Within RPBE ΔSCF on r2SCAN+rVV10 geometries, a C atom (bonded to H, 2 C and Ru, and to Ru of the surface; one of 2 alike) of intact adsorbed Ru(EtCp)2 on adsorbate-free Ru (0001) facet (coverage = 0.99/nm2) (remark: its lab check passed, but had no case like this; at best metastable, as a reacted form is lower) is found to have an E_B(C 1s) (E_F = 0, calibrated to one experimental line) of 284.90 eV.

Within HSE06 ΔSCF on r2SCAN+rVV10 geometries, a C atom (in C2F3O2; bonded to 2 O and C) of the adsorbed product of the step OH* + CF3COOH → O2CCF3* + H2O on SiO2 (amorphous, 4.1 surface OH per nm²) (coverage = 0.69/nm2) (remark: its lab check passed, but had no case like this; one small patch, and a learned potential made the glass; the surface is metastable, as it has a lower form; the product may have lower forms; less sure, as electrons probably drifted into a level that the hole pulls down) is found to have an E_B(C 1s) (adsorbate-free surface E_vac = 0, calibrated to one experimental line) of 296.18 eV.

Within r2SCAN ΔSCF on r2SCAN+rVV10 geometries, a C atom (bonded to 3 H and N) of intact adsorbed HNEtMe on bare, unpassivated NiSi(010) (space group No. 62, Pnma setting, b shortest) (coverage = 0.89/nm2) (remark: its lab check passed, but had no case like this; the thin slab distorts; the surface is metastable, as it has a lower form) is found to have an E_B(C 1s) (E_F = 0, calibrated to one experimental line) of 286.43 eV.

Within r2SCAN ΔSCF on r2SCAN+rVV10 geometries, a C atom (bonded to 3 H and N; C-N 1.46 Å; one of 8 alike) of intact adsorbed Ta(NMe2)5 on Ir(111)-(2×2) with 0.25 ML of O in fcc sites (coverage = 0.98/nm2) (remark: its lab check passed, but had no case like this; at best metastable, as a reacted form is lower) is found to have an E_B(C 1s) (E_F = 0, calibrated to one experimental line) of 285.35 eV.

Within PBEsol ΔSCF on r2SCAN+rVV10 geometries, a C atom (bonded to H, O and 2 C; C-O 1.41 Å, C-C 1.52 Å) of intact adsorbed Ti(OiPr)4 on hydroxylated α-Al2O3(0001) surface with 15.3 bridging OH groups per nm² (coverage = 0.73/nm2) (remark: its lab check passed, but had no case like this) is found to have an E_B(C 1s) (adsorbate-free surface E_vac = 0, calibrated to one experimental line) of 291.62 eV.

A C atom (bonded to H, 2 C and Mg; one of 5 alike) of intact adsorbed MgCp2 on adsorbate-free Rh (111) facet (coverage = 1.01/nm2) was studied in RPBE ΔSCF on r2SCAN+rVV10 geometries (remark: its lab check passed, but had no case like this; partly dissociated, with a bond stretched by over 18%; at best metastable, as a reacted form is lower; a charge-transfer final state, so the main line may lie higher), where its E_B(C 1s) (E_F = 0, calibrated to one experimental line) equals 284.32 eV.

Within PBEsol ΔSCF on r2SCAN+rVV10 geometries, a C atom (in C5H13O2Si; bonded to 3 H and C) of reacted Si(nPr)(OMe)3 (split into C5H13O2Si (on Mo) and CH3O (on Mo)) on bare Mo(110) (coverage 0.65 per nm²) (remark: its lab check passed, but had no case like this; other products may be lower) is found to have an E_B(C 1s) (E_F = 0, calibrated to one experimental line) of 284.82 eV.

A C atom (bonded to H, 2 C and Co; one of 5 alike) of intact adsorbed CoCp(CO)2 on clean (001)-oriented C54 TiSi2 surface (coverage = 0.64/nm2) was studied in PBEsol ΔSCF on r2SCAN+rVV10 geometries (remark: its lab check passed, but had no case like this; the thin slab distorts; the surface is metastable, as it has a lower form; at best metastable, as a reacted form is lower; a bond of the surface opens), where its E_B(C 1s) (E_F = 0, calibrated to one experimental line) equals 284.90 eV.

Within HSE06 ΔSCF on r2SCAN+rVV10 geometries, a C atom (in CH3; bonded to 3 H, and to In of the surface) of reacted GaMe3 (split into C2H6Ga (on P) and CH3 (on In)) on clean InP(110) surface (coverage = 0.68/nm2) (remark: its lab check passed, but had no case like this; other products may be lower) is found to have an E_B(C 1s) (adsorbate-free surface E_vac = 0, calibrated to one experimental line) of 287.88 eV.

A C atom (bonded to 3 H and Si; one of 6 alike) of intact adsorbed SiMe3(NHSiMe3) on ZrO2(-111) (monoclinic, clean surface) (coverage = 0.75/nm2) was studied in PBEsol ΔSCF on r2SCAN+rVV10 geometries (remark: its lab check passed, but had no case like this; at best metastable, as a reacted form is lower), where its E_B(C 1s) (adsorbate-free surface E_vac = 0, calibrated to one experimental line) equals 289.62 eV.

A C atom (in CH4AlO; bonded to 3 H and Al) of the adsorbed product of the step O-AlMe2* + H2O → O-AlMe(OH)* + CH4 (earlier: AlMe3 monomer binds at O-H and loses Me as CH4) on InGaZnO4 (amorphous, 6.9 surface OH per nm²) (coverage = 0.86/nm2) was studied in r2SCAN ΔSCF on r2SCAN+rVV10 geometries (remark: its lab check passed, but had no case like this; one small patch, and a learned potential made the glass; the surface is metastable, as it has a lower form; the product may have lower forms), where its E_B(C 1s) (adsorbate-free surface E_vac = 0, calibrated to one experimental line) equals 287.80 eV.

A C atom (bonded to 2 H and 2 C; one of 2 alike) of intact adsorbed tricarbonyl(1,3-cyclohexadiene)ruthenium on clean TiN(100) surface (coverage = 0.86/nm2) was studied in RPBE ΔSCF on r2SCAN+rVV10 geometries (remark: its lab check passed, but had no case like this; the hole is probably overscreened in this small cell; a charge-transfer final state, so the main line may lie higher), where its E_B(C 1s) (E_F = 0, calibrated to one experimental line) equals 285.64 eV.